According to PBEsol ΔSCF on r²SCAN+rVV10 geometries, a Mo atom (bonded to 2 O and 2 Cl, and to N of the surface) of intact adsorbed MoO2Cl2 on clean TiN(100) (coverage = 0.86/nm2) (remark: not checked against measurements; less sure for a transition metal in a compound) has a vacuum-referenced Mo 3d5/2 binding-energy shift (work function of the adsorbate-free surface added) vs. gas-phase MoO2Cl2 (Mo bonded to 2 O and 2 Cl) of -7.12 eV.
According to RPBE on rescaled rev-vdW-DF2 geometries, substitutional In at the Si site 3.0 Å below the Co/Si-terminated CoSi(100) surface (remark: the same calculation in rev-vdW-DF2 missed its lab check on pure metals; the clean slab may be magnetic) has a substitutional incorporation energy (In source: gaseous InH3 minus 3/2 H2, Si sink: crystalline Si) of 0.91 eV.
At the DD-r²SCAN level, a native Si interstitial in α-quartz SiO2 (lowest-energy configuration for each charge state) (remark: a doubtful state; depends on the cell's size; not checked against measurements) shows an Ω_rel for q = +1 with E_F at the valence-band maximum of 40.1 Å3 and an Ω_rel for q = +1 with E_F at the conduction-band minimum of 60.8 Å3.
At the HSE06 level, a vanadium interstitial defect in c-Si (charge +2, spin 3/2, about Td symmetry, nucleus: Si with 4 Si at 2.36 to 2.42 Å and 1 V at 2.76 Å, 2.76 Å from the atom with the most spin, mean of 6 alike) shows a site spin magnetisation (Voronoi-cell integration) of 0.060 electrons and a p-projected spin magnetization within the atom's PAW sphere of 0.019 electrons.
According to ωB97X-D3(BJ), gaseous Ta(NtBu)H3⁻ (doublet, anion of: (tert-butylimido)trihydridotantalum) has a zero point energy (ZPE) of 3.857 eV.
According to HSE06 + Boltzmann transport with a constant mean free path, LaRuSi [P4/nmm] (r2SCAN structure) (remark: the same calculation in r2SCAN missed its lab check) has an apparent Hall density at T = 295 K based on the magnitude of the average R_H of 3.43 ×10²² cm⁻³ and a Hall-effect mobility at 295 K per nm of carrier mean free path of 1.15 cm²/(V s).
According to HSE06 (partly with r²SCAN force constants) + T-matrix, substitutional Cd on the C site in zincblende SiC (q = +1, 3 unpaired spins) (remark: not checked against measurements; the defect's scattering is probably a little low; a weak resonance can come from the cell's size; leaves out scattering by the defect's spin or reorientation; from a small supercell, whose images affect the defect strongly) has a phonon-scattering resonance frequency f_res of 2.7 THz.
According to r²SCAN+rVV10, intact In–O bond near the amorphous Al2O3/amorphous In3GaZn2O8 interface (1.7 Å into the amorphous In3GaZn2O8 from interface 1, total charge 0, reaction: In-O + H2 → In-H + H-O) (remark: one path at one site in one model; may include a change elsewhere in the stack; the end is hardly a minimum; not checked against measurements) has a reverse energy barrier of 0.01 eV and a ΔE = E_final − E_initial of 0.50 eV.